Within MS-PBEl, Cu2 Nb1 (Immm) (remark: doubtful: the k-mesh, or the interpolation on it, may be too coarse) is found to have a density of states within about 0.2 eV of the Fermi level of 0.508 states/eV per atom and a mean Fermi velocity of 4.034 10⁵ m/s.

Ca1 Ga1 Ir1 Si1 (R3m) was studied in r²SCAN, where its density of states within about 0.2 eV of the Fermi level equals 0.469 states/eV per atom, its mean Fermi velocity equals 6.449 10⁵ m/s, its Drude plasma energy (mean over directions) equals 5.424 eV, its Drude plasma energy (in the basal plane) equals 5.894 eV, its Drude plasma energy (along c) equals 4.332 eV and its resistivity times mean free path, ρλ (mean over directions) equals 12.00 10⁻¹⁶ Ω m².

Ir1 Mo3 (P2/m) was studied in HSE, where its density of states within about 0.2 eV of the Fermi level equals 0.723 states/eV per atom and its mean Fermi velocity equals 5.126 10⁵ m/s.

Within HISS, B2 CoFe (Pm-3m) (-1.2% biaxial strain in the (110) plane) is found to have a density of states within about 0.2 eV of the Fermi level of 0.114 states/eV per atom, a spin polarisation near the Fermi level of 92.62 %, a largest spin moment on one atom of 3.409 μB, an energy relative to the unstrained cell of 4.351 meV/atom and a mean in-plane stress, positive in tension of -5.266 GPa. When unstrained CoFe (Pm-3m) is measured, the ordered moment is 2.9 μB (for Fe, ordered alloy, neutron diffraction and magnetometer).

Au2 Sc3 Zn1 (P4/mmm) was studied in LDA, where its density of states within about 0.2 eV of the Fermi level equals 0.773 states/eV per atom.

Ga3Al2N4P (R3m) (-1% biaxial strain in the (10-10) plane) was studied in r²SCAN, where its density of states within about 0.2 eV of the Fermi level equals 0.059 states/eV per atom, its energy relative to the unstrained cell equals 2.540 meV/atom and its mean in-plane stress, positive in tension equals -3.386 GPa.

Within r²SCAN, Cu2 Sc1 Y1 (P4/mmm) is found to have a density of states within about 0.2 eV of the Fermi level of 0.616 states/eV per atom, a mean Fermi velocity of 4.744 10⁵ m/s, a Drude plasma energy (mean over directions) of 4.830 eV, a Drude plasma energy (in the basal plane) of 5.174 eV, a Drude plasma energy (along c) of 4.055 eV and a resistivity times mean free path, ρλ (mean over directions) of 11.48 10⁻¹⁶ Ω m².

Au2 In3 Sn1 (R3m) was studied in PBEsol+SOC, where its density of states within about 0.2 eV of the Fermi level equals 0.349 states/eV per atom.

Pb2BiNbO6 (P4/mmm) was studied in WC, where its density of states within about 0.2 eV of the Fermi level equals 0.202 states/eV per atom.

Within GGA-PBEsol, Ag1 Mg2 Pt1 (Pmmm) is found to have a density of states within about 0.2 eV of the Fermi level of 0.288 states/eV per atom, a mean Fermi velocity of 9.448 10⁵ m/s, a shear modulus (Hill average) of 24.99 GPa, a Young's modulus (Hill average) of 68.88 GPa, a Drude plasma energy (mean over directions) of 7.245 eV and a resistivity times mean free path, ρλ (mean over directions) of 10.04 10⁻¹⁶ Ω m².

Fe1 Nb3 (Fm-3m) was studied in r²SCAN (remark: doubtful: a missing or small moment may come from starting with too little spin, or none), where its density of states within about 0.2 eV of the Fermi level equals 0.709 states/eV per atom and its mean Fermi velocity equals 4.007 10⁵ m/s.

Within LDA, Al3 As1 Ga1 N3 (P3m1) (biaxially strained by -1.6% in the (0001) plane) is found to have a density of states within about 0.2 eV of the Fermi level of 0.190 states/eV per atom and a mean in-plane stress, positive in tension of -3.548 GPa.

Within r²SCAN, Ga1 N1 Sr1 (P4/nmm) (-2% [100] uniaxial strain) is found to have a density of states within about 0.2 eV of the Fermi level of 0.166 states/eV per atom, an energy relative to the unstrained cell of 2.131 meV/atom and a uniaxial stress, positive in tension of -1.879 GPa.

Within WC, Pd1 Pt7 (Fm-3m) (remark: doubtful) is found to have a density of states within about 0.2 eV of the Fermi level of 1.850 states/eV per atom.

Within GGA-PBEsol, Fe1 Hf1 In1 Ir1 (F-43m) (biaxially strained by -2.4% in the (110) plane) is found to have a density of states within about 0.2 eV of the Fermi level of 0.246 states/eV per atom, a mean Fermi velocity of 2.477 10⁵ m/s, an energy relative to the unstrained cell of 23.17 meV/atom and a mean in-plane stress, positive in tension of -10.35 GPa.

FeGa (P6/mmm) was studied in r²SCAN, where its density of states within about 0.2 eV of the Fermi level equals 0.449 states/eV per atom, its spin polarisation near the Fermi level equals -35.54 % and its largest spin moment on one atom equals 2.252 μB.